tetragonal scheelite BiVO4 (I41/a) by DFT-PBE (remark: doubtful: it includes the strain energy of another functional's geometry) => formation enthalpy -1.99 eV/atom